DFT results

r2SCAN on r2SCAN+rVV10 geometries predicts that a surface Hf atom (bonded to 6 O, and to O of the adsorbate; 1.0 Å below the adsorbate-free surface's top heavy atom) beside reacted Si(OEt)4 (split into C6H15O3Si (on Hf and O) and C2H5O (on Hf)) on clean (001)-oriented monoclinic HfO2 surface (areal coverage of 0.95 per square nanometer) (remark: the surface is metastable, as it has a lower form; other products may be lower) has a Bader atomic charge q(Hf) in the electronic ground state of 2.62 e and a Bader atomic charge q(Hf) in the core-hole final state, hole charge counted of 2.76 e.